First-principles data

alpha-AuTi, substitutional ruthenium on the titanium site ($\mathrm{Ru_{Ti}}$), 1 out of 16
functional: DFT (PBEsol)
substitutional energy: 1.17 eV

hexagonal AuC$_{2}$InTi$_{4}$ (P$\bar{6}$m2), substitutional lead on the indium site ($\mathrm{Pb_{In}}$), 1 out of 4
functional: r²SCAN+SOC
substitutional energy: 0.30 eV

cubic Fe$_{2}$MnSi (Fm$\bar{3}$m), substitutional cobalt on the iron site ($\mathrm{Co_{Fe}}$), 1 out of 16
functional: WC
remark: doubtful: it includes the strain energy of another functional's geometry
substitutional energy: -0.21 eV

monoclinic HfSe$_{10}$Sn$_{4}$ (C2/m), substitutional antimony on the selenium site ($\mathrm{Sb_{Se}}$) (site 4 of 5), 1 out of 20
functional: r²SCAN+D3(BJ)
substitutional energy: 1.78 eV

cubic NbV$_{4}$Zr (F$\bar{4}$3m), substitutional manganese on the vanadium site ($\mathrm{Mn_{V}}$), 1 out of 16
functional: vdW-DF-C09
remark: doubtful: it includes the strain energy of another functional's geometry
substitutional energy: -0.95 eV

monoclinic Al$_{2}$As$_{6}$Ga$_{3}$In (C2), substitutional zinc on the gallium site ($\mathrm{Zn_{Ga}}$) (site 1 of 2), 1 out of 12
functional: rev-vdW-DF2
remark: doubtful: it includes the strain energy of another functional's geometry
substitutional energy: 0.60 eV

Y3Au2Al3 (P31m), Cd substituting for Au, 1 in 6
functional: DFT-LDA
remark: doubtful: it includes the strain energy of another functional's geometry
substitutional energy: 1.45 eV

tetragonal La$_{2}$MoO$_{6}$ (I4$_{1}$/acd), substitutional sulfur on the oxygen site ($\mathrm{S_{O}}$) (4-fold site), 1 out of 24
functional: hybrid DFT (HSE06)
remark: doubtful: it includes the strain energy of another functional's geometry
substitutional energy: 4.17 eV

cubic hafnium pyrovanadate (Pa$\bar{3}$), substitutional antimony on the hafnium site ($\mathrm{Sb_{Hf}}$), 1 out of 4
functional: DFT (PBEsol)
substitutional energy: 7.39 eV

triclinic Mo$_{3}$S$_{5}$Se$_{5}$Ta$_{2}$ (P1), substitutional bismuth on the molybdenum site ($\mathrm{Bi_{Mo}}$) (next to 4 S and 2 Se), 1 out of 6
functional: MS-PBEl
remark: doubtful: it includes the strain energy of another functional's geometry
substitutional energy: 4.43 eV

tetragonal N$_{3}$YZr$_{2}$ (I4/mmm), substitutional oxygen on the nitrogen site ($\mathrm{O_{N}}$) (next to 1 Y and 5 Zr), 1 out of 15
functional: DFT (r2SCAN)
remark: doubtful
substitutional energy: -1.72 eV

bixbyite indium oxide, substitutional ruthenium on the indium site ($\mathrm{Ru_{In}}$) (site 1 of 2), 1 out of 16
functional: r²SCAN+rVV10
remark: doubtful: it includes the strain energy of another functional's geometry
substitutional energy: 2.94 eV

monoclinic ordered W$_{0.5}$Mo$_{0.5}$S$_{1.75}$Te$_{0.25}$ (Pm), substitutional bromine on the tellurium site ($\mathrm{Br_{Te}}$), 1 out of 4
functional: r²SCAN+D3(BJ)
substitutional energy: 0.42 eV

periclase (magnesium oxide), substitutional nickel on the magnesium site ($\mathrm{Ni_{Mg}}$), 1 out of 27
functional: optPBE-vdW
substitutional energy: 4.33 eV

Zn2SnSe4 (I-4), V substituting for Sn, 1 in 5
functional: vdW-DF
remark: doubtful: it includes the strain energy of another functional's geometry
substitutional energy: -0.44 eV

alpha-AgGaO2 (R-3m), Zr substituting for Ga, 1 in 7
functional: hybrid DFT (HSE06)
substitutional energy: -2.97 eV